Computed values

GaAs0.5P0.0625Sb0.4375/Hg0.4375Cd0.3125Mg0.25S heterojunction, strained to GaP0.4375Sb0.5625 (110) / HSE06+SOC / valence band offset Ev(GaAs0.5P0.0625Sb0.4375) − Ev(Hg0.4375Cd0.3125Mg0.25S) 1.498 eV / theoretical band gap of GaAs0.5P0.0625Sb0.4375 0.821 eV / theoretical band gap of Hg0.4375Cd0.3125Mg0.25S 1.722 eV
Ti(0001) on Si3N4(10−10) (β-silicon nitride structure) / r2SCAN+rVV10 (remark: this method failed its lab check) / interfacial work of separation 4.26 J m-2 / work of adhesion (capped at twice the metal surface energy) 4.26 J m-2 / Young contact angle θY 39 degrees